formula  symmetry  method  result
Ca2LaAg2Al7  R-3m, rhombohedral  DFT (r2SCAN)  real permittivity ε′ at 633 nm -3.9; Im(ε) at 633 nm 22
K2HgZn2Br6  P-1  r2SCAN+rVV10  d_NN(Zn–Br) 2.35 Å; d_NN(K–Br) 3.34 Å; d_NN(K–Hg) 3.54 Å
Y2MgTe4  C2/m, monoclinic  r2SCAN+rVV10  average QTAIM charge of Y 1.85 e; average QTAIM charge of Mg 1.64 e; average QTAIM charge of Te -1.33 e
Sr2Pd6Sb3  P-62m, hexagonal  DFT (r2SCAN)  average interband contribution to Im(ε) in the 800–2500 nm range 31
Ni6Si2P  P-62m, hexagonal  DFT (r2SCAN)  unscreened free-carrier plasma energy ħω_p 4.00 eV; minimum Drude plasma frequency over polarization directions 3.63 eV; position of the lowest plasmon resonance 21.32 eV; plasmonic figure of merit −ε′/ε″ at 633 nm 0.14; total solar absorptance of an opaque surface 44 %; visible transmittance T_vis at a film thickness of 10 nm 22 %
InTiVBr6  C2, monoclinic  hybrid DFT (HSE06)  calculated E_g^dir 2.00 eV
SrAg2O2  I4_1/amd, tetragonal  DFT (r2SCAN)  electron effective mass m* 0.84 m₀
AgBiCoF6  P-31c, trigonal  r2SCAN+U shifted to the HSE06 gap  long-wavelength index of refraction 1.67; clamped-ion dielectric permittivity ε(∞) 2.79; refractive index n (λ = 589 nm) 1.70; Δn (long-wavelength limit) 0.063; birefringence Δn at 589 nm 0.065; Abbe number V_d 36